Calculated properties

bixbyite indium oxide (Ia-3, no. 206), osmium on the indium site (Os_In), 6-fold O-coordinated In site, mean distance 2.19 Å, total magnetic moment 2 μB for q = +3 and 3 μB for q = +2, metastable configuration for q = +2 by DD-r2SCAN (remark: such barriers missed their lab check, and real ones can be far lower) => ΔE_b for e⁻ capture (Marcus), initial charge state +3 0.29 eV
alpha-Al2O3 (R-3c), As on O's site, net spin 1 μB at charge +4 and 0 μB at charge +3 by HSE06 (remark: it has rearranged away from the named sites; an unsure charge correction; such barriers missed their lab check, and real ones can be far lower) => ΔE_b for e⁻ capture (Marcus), initial charge state +4 1.95 eV, ΔE_b for hole capture, q = +3 (classical, from potential energy curves along the configuration coordinate) 0.44 eV, Marcus barrier for hole capture in charge state +3 0.31 eV
4H-silicon carbide, hydrogen interstitial next to a native carbon interstitial (H_i–C_i), total magnetic moment 0 μB for q = +1 and 1 μB for q = 0 by HSE06 (remark: such barriers missed their lab check, and real ones can be far lower) => ΔE_b for e⁻ capture (Marcus), initial charge state +1 0.94 eV, ΔE_b for hole capture, q = 0 (classical, from potential energy curves along the configuration coordinate) 0.51 eV, Marcus barrier for hole capture in charge state 0 0.43 eV
wurtzite AlN (P63mc), Ca on Al's site next to a vacancy of N, net spin 0 μB at charge 0 and 1 μB at charge -1 by HSE06 (remark: such barriers missed their lab check, and real ones can be far lower) => ΔE_b for e⁻ capture (Marcus), initial charge state 0 0.01 eV